With PET-OMAD-S (machine-learned potential), we obtain for Zr2AlSi2 (No. 71) a bulk modulus B of 126 GPa. With r2SCAN, we obtain for a (100) slab of ordered Ta0.125Nb0.875 (No. 139) (4.6 Å slab) an average nearest-neighbor distance of 2.680 Å, a slab thickness between the outermost nuclei of 2.175 Å and a separation of the closest pair of atoms of 2.678 Å. With r2SCAN, we obtain for BaSrPdAl (No. 160) a near-Fermi-level density of states (DOS, window half-width ≈ 0.4 eV) of 0.863 states/eV per atom. With PBEsol, we obtain for Ba2Cu3O5 (No. 71) a Debye temperature ΘD from the average sound velocity of 367.5 K. Calculations on a 2D sheet of Pd2Se3 (No. 63) (number of layers: 2) with TASK yield a VBM depth below vacuum of 4.8 eV. With rVV10, we obtain for Ta3TeSe5 (No. 8) a near-Fermi-level density of states (DOS, window half-width ≈ 0.4 eV) of 0.392 states/eV per atom, a Voigt–Reuss–Hill shear modulus of 25.14 GPa, a Hill-averaged Young's modulus of 62.87 GPa, a largest normal-mode wavenumber at the simulation cell's Brillouin-zone center of 261.1 cm⁻¹, an enthalpy of mixing ΔH_mix from the C2/m end members TaTe2 and TaSe2 of -2.989 meV per atom and a Poisson's ratio (Voigt–Reuss–Hill average) of 0.250. Calculations on substitutional Hf on the Zr site in Zr2Co (No. 140) (1/16 substitution) with r²SCAN+SOC (remark: doubtful: it includes the strain energy of another functional's geometry) yield a ΔE_sub of -0.1 eV. With HSE06, we obtain for the (010) surface of IrGaGe2 (Cmcm) (12.8 Å film) (remark: doubtful: it includes the strain energy of another functional's geometry) a γ_surf of 1.0 J m-2. With r2SCAN, we obtain for CaMg3F8 (Pm-3m) a harmonic mean of the directional hole effective masses of 1.854 m0. Calculations on nickel diselenite (No. 15) with HISS yield a computed largest gap near EF of 5.549 eV, a computed HOMO-LUMO energy gap ΔEHL of 5.549 eV and a max. atomic spin moment ms of 1.798 Bohr magnetons. With r²SCAN+rVV10, we obtain for Ag substituting for Rh in Nb2RhCo2 (P4/mbm) (1 in 6) a ΔE_sub of 1.1 eV. Calculations on Rh3Zn (No. 139) with PBEsol yield a near-Fermi-level density of states (DOS, window half-width ≈ 0.4 eV) of 0.870 states/eV per atom. Calculations on a neutral H interstitial defect in ZrVO4 (No. 13) (24-atom simulation cell) with HSE06 yield a computed HOMO-LUMO energy gap ΔEHL of 1.752 eV, a net spin magnetic moment per cell of 5 Bohr magnetons and a max. atomic spin moment ms of 1.815 Bohr magnetons. With r2SCAN, we obtain for substitutional Mo on the Ru site in pyrochlore Lu2Ru2O7 (1/8 substitution) a near-Fermi-level density of states (DOS, window half-width ≈ 0.4 eV) of 0.220 states/eV per atom, a near-EF spin polarization of -89.92 %, a net spin magnetic moment per cell of 14 Bohr magnetons and a max. atomic spin moment ms of 1.301 Bohr magnetons. Calculations on Sr5O4 (No. 87) with PBEsol yield a c44 of 47.56 GPa, a Poisson's ratio (Voigt–Reuss–Hill average) of 0.223, a polycrystalline longitudinal sound velocity of 5.051 km/s, a transverse acoustic velocity vT in polycrystalline form of 3.015 km/s and a Debye temperature ΘD from the average sound velocity of 368.1 K. With PBEsol, we obtain for a (10-11) slab of VMo6 (No. 166) (7.5 Å slab) a near-Fermi-level density of states (DOS, window half-width ≈ 0.2 eV) of 0.873 states/eV per atom.